According to optB86b-vdW, HfNbRuZn [I4/mmm] has a density of states within about 0.2 eV of the Fermi level of 0.769 states/eV per atom.
According to DFT-LDA, Sc$_{3}$Pd$_{2}$Ru [P4/mmm, tetragonal] has a density of states within about 0.2 eV of the Fermi level of 0.537 states/eV per atom.
According to DFT-LDA, InCrO$_{2}$ [R$\bar{3}$m, rhombohedral] has a density of states within about 0.2 eV of the Fermi level of 0.325 states/eV per atom, a mean Fermi velocity of 2.163 10⁵ m/s and a largest spin moment on one atom of 2.549 μB.
At the GGA-PBEsol level, Rh$_{2}$Sn$_{3}$Pb [Fmm2, orthorhombic] (at 12 GPa) shows a density of states within about 0.2 eV of the Fermi level of 0.365 states/eV per atom.
According to r²SCAN, TiTaAl$_{2}$ [Pmmm, orthorhombic] has a density of states within about 0.2 eV of the Fermi level of 0.557 states/eV per atom and a mean Fermi velocity of 4.682 10⁵ m/s.
At the DFT-LDA level, YTiN$_{2}$ [R$\bar{3}$m, rhombohedral] (in the YHfN$_{2}$ lattice) shows a density of states within about 0.2 eV of the Fermi level of 0.366 states/eV per atom and a mean Fermi velocity of 5.267 10⁵ m/s.
According to optB88-vdW, L10 AuCu (-2.4% strain applied along the [001] axis) has a density of states within about 0.2 eV of the Fermi level of 0.311 states/eV per atom.
At the HSE level, HfPt$_{2}$Ge$_{3}$ [Pm, monoclinic] shows a density of states within about 0.2 eV of the Fermi level of 0.401 states/eV per atom.